Calculated properties

triclinic C18H10CuN4O4 in No. 2 by r2SCAN+rVV10 -> nearest neighbours (C–H) 1.08 Å, nearest neighbours (C–O) 1.23 Å, nearest neighbours (C–N) 1.32 Å, nearest neighbours (C–C) 1.33 Å, nearest neighbours (Cu–N) 1.95 Å
tetragonal CuAu3 in No. 139 by DFT-r2SCAN -> nearest neighbours (Au–Au) 2.82 Å, nearest neighbours (Cu–Au) 2.82 Å
monoclinic C13H13NO4 in No. 5 by r2SCAN+rVV10 -> nearest neighbours (C–H) 1.08 Å, nearest neighbours (C–O) 1.21 Å, nearest neighbours (O–N) 1.22 Å, nearest neighbours (C–C) 1.33 Å
orthorhombic Ni5Cu in No. 65 by DFT-r2SCAN -> nearest neighbours (Ni–Ni) 2.44 Å, nearest neighbours (Ni–Cu) 2.47 Å
orthorhombic copper tantalum sulfide in No. 31 by DFT-r2SCAN -> nearest neighbours (Cu–S) 2.28 Å, nearest neighbours (Ta–S) 2.30 Å
Li2CeAs2 in P-3m1 by DFT-r2SCAN -> nearest neighbours (Li–As) 2.66 Å, nearest neighbours (Ce–As) 2.93 Å
monoclinic Bi2FeO(SeO3)2Cl3 in No. 11 by r2SCAN+U+rVV10 -> nearest neighbours (Se–O) 1.67 Å, nearest neighbours (Fe–O) 1.98 Å, nearest neighbours (Bi–O) 2.28 Å, nearest neighbours (Bi–Cl) 2.63 Å
hexagonal LaRhAs in No. 194 by DFT-r2SCAN -> nearest neighbours (Rh–As) 2.47 Å, nearest neighbours (La–Rh) 3.20 Å, nearest neighbours (La–As) 3.21 Å